First-principles data

Within HSE06, the (110) face of CdKRbO₂ (I4mm) (11.3 Å slab) is found to have a calculated smallest valence-to-conduction band gap at the same k-point of 3.019 eV. The (001) surface of Pb8Te (I4/mmm) (5.0 Å film) was studied in PET-MAD-S 1.6 (machine-learned potential), where its E_surf equals 0.19 J/m2. Within MN15, SnMg₃STe₂Se (Cm) is found to have an E_onset (α = 10 μm⁻¹) of 3.588 eV, a reflectivity R(λ = 589 nm) of 23.77 %, a 589 nm refractive index of 2.903, a k (589 nm) of 0.000, a 193 nm refractive index of 2.391 and a k (193 nm) of 2.455. MoW₃Ta₃ (R3m) was studied in PBEsol, where its c33 equals 365.9 GPa, its c44 equals 103.6 GPa, its Poisson's ratio (Voigt–Reuss–Hill average) equals 0.341, its longitudinal wave speed cL in a polycrystal equals 4.762 km s⁻¹, its shear sound speed (polycrystalline) equals 2.340 km s⁻¹ and its ΘD (elastic) equals 308.4 K. Al₆Ga₁₂O₂N₁₃As₃ (P3) (distant dopant pair) was studied in r2SCAN, where its shortest O–O distance equals 5.862 Å. Within r2SCAN+D3(BJ), CuAg3Br2Cl6 (Cm) (remark: doubtful: the cells may be in different spin or electronic states, so their differences needn't come from the stated change) is found to have a mean nearest-neighbor separation of 2.393 Å, a mean interatomic distance between silver and its 4 nearest neighbouring atoms of 2.521 Å and a mean interatomic distance between copper and its 4 nearest neighbouring atoms of 2.246 Å. The (100) face of AuRb₃I₂ (I4/mmm) (7.6 Å slab) was studied in r2SCAN+D4, where its IP equals 4.84 eV. disilver sulfide (Cmcm) was studied in LDA, where its calculated largest gap near EF equals 0.435 eV and its calculated E_LUMO − E_HOMO equals 0.435 eV. As measured, Ag2S (monoclinic, P21/c) has a band gap of 1.0 eV. Within HSE06, a neutral N interstitial (Nᵢ) in InZn₄Ba₂Ge₃ (P4̄m2) (supercell of 30 atoms) is found to have a density of states N(E) averaged over approximately EF ± 0.4 eV of 0.262 states/eV per atom. Within vdW-DF3-opt1, the (11-20) surface of Hf4SbAs2P (P-6m2) (9.4 Å film) is found to have a work function Φ of 4.23 eV. Within r2SCAN, TiPt6In (P4/mmm) is found to have a density of states N(E) averaged over approximately EF ± 0.4 eV of 0.479 states/eV per atom. An O atom occupying a N lattice site (O_N) (next to 6 Ti) in TiVCN (R3m) (sublattice concentration 1/8) was studied in r2SCAN, where its substitution energy equals -1.73 eV. Within HSE06, the (110) face of Al₃AuY₄ (P4/mmm) (7.6 Å slab) (remark: doubtful: it includes the strain energy of another functional's geometry) is found to have an E_surf of 1.16 J/m2. A sheet of Zr₂HfS₆ (P3̄1m) (1 ML) was studied in HSEsol, where its EA equals 5.11 eV. AlZr₅C₂ (P6̄m2) was studied in HSE06, where its density of states N(E) averaged over approximately EF ± 0.4 eV equals 0.326 states/eV per atom. A Cd atom occupying a Cu lattice site (Cd_Cu) (site 2 of 2) in wurtz-kesterite CZSiS (sublattice concentration 1/8) was studied in r2SCAN, where its substitution energy equals 1.82 eV. Within PBEsol, the neutral Ta vacancy (V_Ta) in indium orthotantalate (Cmmm) (supercell of 24 atoms) is found to have a total spin moment ms of the cell of 5 Bohr magnetons and a largest atomic spin magnetic moment of 0.910 Bohr magnetons. The (001) surface of Cu2Al (Cmcm) (8.5 Å film) was studied in r2SCAN, where its density of states N(E) averaged over approximately EF ± 0.2 eV equals 0.358 states/eV per atom. Within r2SCAN, In₂Tl₃I₅ (C2/m) is found to have a calculated band gap of 1.93 eV. Within PBEsol, Bi₂AgS₃F (P2₁/m) is found to have a shear modulus (VRH average) of 14.46 GPa, a Young's modulus E in the Hill approximation of 39.67 GPa, a Poisson's ratio (Voigt–Reuss–Hill average) of 0.372, a longitudinal wave speed cL in a polycrystal of 3.116 km s⁻¹ and a shear sound speed (polycrystalline) of 1.408 km s⁻¹. Within PBEsol, the (100) face of Ga₃Mn₂Ti (Cmmm) (5.7 Å slab) (remark: doubtful) is found to have a density of states N(E) averaged over approximately EF ± 0.2 eV of 0.731 states/eV per atom, a spin polarization around the Fermi energy of -13.94 % and a largest atomic spin magnetic moment of 3.135 Bohr magnetons. A Zr atom occupying a Hf lattice site (Zr_Hf) in TiHfAsP (P6̄m2) (sublattice concentration 1/8) was studied in r2SCAN, where its substitution energy equals -0.26 eV. A (110) film of SrMgLaIn (about 14 Å thick, with Hg for the outermost In) was studied in r2SCAN, where its work function Φ equals 2.99 eV. Within PBEsol, the (001) face of PbLa (I4₁/amd) (22.1 Å slab) is found to have a work function Φ of 2.99 eV.